formula & space group & theory & remark & result \\
\hline
Dy3Cu3Sb4 & I-43d, cubic & r2SCAN meta-GGA & - & shear modulus 56.2 GPa; Young's modulus 138 GPa; Poisson ratio 0.23; density 8.92 g/cm³; hydrostatic bulk modulus 84.4 GPa; universal anisotropy index 0.00 \\
MnCrWO6 & P-1 & r2SCAN+U & - & distance to the next valence band of its spin 0.02 eV \\
BaCuPuO5 & C2/c, monoclinic & r2SCAN+U & - & field gradient Vzz (Ba) 18.9 ×10²¹ V/m²; field gradient's asymmetry (Ba) 0.22; quadrupole coupling size (Ba) 108 MHz; highest NQR line (Ba) 54.4 MHz; field gradient Vzz (Cu) -13.6 ×10²¹ V/m²; field gradient's asymmetry (Cu) 0.02 \\
SrPdNpSe3 & P21/m, monoclinic & r2SCAN+rVV10 & - & volume 26 Å³/atom \\
Hf4CrZn3 & P4/mmm & r2SCAN meta-GGA & metallic, and in good metals electrons carry most of the heat & bulk over shear modulus 2.16; longitudinal sound speed 4.23 km/s; transverse sound speed 2.26 km/s; mean sound speed 2.53 km/s; Debye temperature 289 K; minimum lattice thermal conductivity 0.72 W/(m K) \\
CaBiCrO5 & P21/c, monoclinic & r2SCAN+U & - & mean Bader charge (Ca) 1.64 e; mean Bader charge (Bi) 1.96 e; mean Bader charge (Cr) 2.10 e; mean Bader charge (O) -1.14 e \\
YCuZnIn & F-43m, cubic & r2SCAN meta-GGA & - & unscreened plasma energy of free electrons 5.82 eV; lowest plasmon 13.14 eV; interband onset 0.39 eV; sunlight absorbed by an opaque piece 42 %; daylight through a 10 nm film 17 %; mean interband ε2 from 800 to 2500 nm 7.8 \\
CaTiVO5 & C2/c, monoclinic & r2SCAN+U & elastically unstable & density 3.69 g/cm³ \\
La2MgGeO6 & R-3 & r2SCAN meta-GGA & - & gap slope with pressure 1.8 meV/GPa; calculated gap slope with log volume -0.29 eV; calculated least direct gap slope with log volume 0.13 eV; hydrostatic bulk modulus 168 GPa \\
Ag2InAsSe4 & P1 & r2SCAN+rVV10 & - & volume 23 Å³/atom \\
Sr8PdPt2 & C2/m, monoclinic & r2SCAN meta-GGA & - & elastic constant (C11) 44.0 GPa; elastic constant (C12) 21.0 GPa; elastic constant (C13) 16.3 GPa; elastic constant (C22) 39.1 GPa; elastic constant (C23) 13.8 GPa; elastic constant (C33) 36.2 GPa \\
Cs5H3Br2 & C2/m, monoclinic & r2SCAN+rVV10 & - & distance to the next valence band 0.19 eV \\
Cs2B4O5(OH)4·H2O & P-1, triclinic & r2SCAN meta-GGA & - & mean electron mass 0.57 m_e \\
Cs6PoCl4 & Cmcm, orthorhombic & r2SCAN+rVV10 & - & mean Bader basin volume (Cs) 41.7 Å³; mean Bader basin volume (Po) 72.3 Å³; mean Bader basin volume (Cl) 39.3 Å³ \\
Na2InAcI6 & R3, rhombohedral & r2SCAN+rVV10 & - & electrons per atom (filled shells, In 5s) 2.0; band centre from the valence band top (filled shells, In 5s) -2.51 eV; electrons per atom (filled shells, In 5p) 0.9; electrons per atom (filled shells, Ac 6d) 1.7; electrons per atom (filled shells, Ac 5f) 0.5; band centre from the valence band top (filled shells, Ac 5f) -2.41 eV \\
Pt2GaSn & P-6m2, hexagonal & r2SCAN meta-GGA & - & nearest neighbours (Pt–Ga) 2.65 Å; nearest neighbours (Pt–Pt) 2.65 Å; nearest neighbours (Pt–Sn) 2.69 Å \\